First-principles data

Li2TiCrSe4 [P2/m] by r²SCAN => Li–neighbour distance averaged over the 6 closest atoms 2.735 Å
NaLiLaBiSe4 [Pm], 2/2 SL by HSE => Li–neighbour distance averaged over the 6 closest atoms 2.935 Å, Na–neighbour distance averaged over the 6 closest atoms 3.026 Å